Calculated properties

At the r²SCAN level, Pb2GeSiO6 [Pmn2_1, no. 31] shows a volume of 16 A^3/atom.
At the r²SCAN level, Er11Au3 [P2_1/m, no. 11] (remark: 4f moments left out; the magnetic order is undecided) shows a largest local moment of 0.20 Bohr magnetons, a magnetisation μ_0M of 0.04 T and an abs((N_↑ − N_↓)/(N_↑ + N_↓)) at E_F of 8 %.
At the r²SCAN level, Mn3S4 [Cmmm, no. 65] shows a density ρ of 3.85 g/cm^3, a decomposition energy (negative if stable) of 34 meV atom⁻¹, a cohesive energy of the solid of 4.01 eV/atom and a density of states at the Fermi energy of 0.39 per eV per atom.
According to r2SCAN+U+rVV10, Ba3Cr2WO9 [R-3m, no. 166] has a net magnetization of 0.0 μB/atom.
At the r2SCAN+U+rVV10 level, CsCoCl4 [P4/mmm, no. 123] shows a largest local moment of 2.29 Bohr magnetons, a magnetisation μ_0M of 0.14 T, an abs((N_↑ − N_↓)/(N_↑ + N_↓)) at E_F of 69 % and an energy of the lowest non-ferromagnetic order relative to the ferromagnetic state of 23 meV per magnetic atom.
At the r2SCAN+rVV10 level, AuTl2As [Cmcm, no. 63] shows a volume of 26 A^3/atom.
At the r2SCAN+rVV10 level, ScInTe2 [P-3m1] shows a rigidity modulus of 20 GPa and a Young's modulus of elasticity of 52 GPa.
At the r²SCAN level, HoNiSi [Pnma, no. 62] shows a density ρ of 8.38 g/cm^3, a decomposition energy (negative if stable) of -26 meV atom⁻¹ and a density of states at the Fermi energy of 0.54 per eV per atom.
According to PBE, tantalum diboride (TaB2) [R-3m, no. 166] has a net magnetization of 0.0 μB/atom.
At the PBEsol level, Na9Ba4O [R3, no. 146] shows a density ρ of 2.19 g/cm^3 and a density of states at the Fermi energy of 0.69 per eV per atom.
At the PBE level, CoScTe [F-43m, no. 216] shows a net magnetization of 0.0 μB/atom.
At the r2SCAN+U level, MnPd2F6 [P2, no. 3] shows a largest local moment of 4.19 Bohr magnetons, a magnetisation μ_0M of 0.00 T and an energy of the lowest non-ferromagnetic order relative to the ferromagnetic state of -76 meV per magnetic atom.
According to r2SCAN+rVV10, ZrBrCl [Pnma] has a net magnetization of 0.0 μB/atom.
According to r2SCAN+U, Mn2WF7 [P-1] has a net magnetization of 0.0 μB/atom.
According to r²SCAN, Ca2LaRuO6 [Cmc2_1, no. 36] (remark: the magnetic order is undecided) has a largest local moment of 0.44 Bohr magnetons, a magnetisation μ_0M of 0.08 T and an energy of the lowest non-ferromagnetic order relative to the ferromagnetic state of 0.0 meV per magnetic atom.
At the r2SCAN+U level, Mn2VF6 [P-31m, no. 162] shows a ΔH_f of -2.9 eV/atom.